1. beta-BaZn2As2 (space group I4/mmm, no. 139): GW (G₀W₀@HSE06) calculated smallest valence-to-conduction band separation at the same k-point 1.14 eV, quasiparticle weight at the valence band maximum 0.78, CBM quasiparticle weight Z 0.80
2. C12H16O3 (space group P-1): HSE calculated smallest valence-to-conduction band separation at the same k-point 3.79 eV, calculated Eg (with SOC) 3.77 eV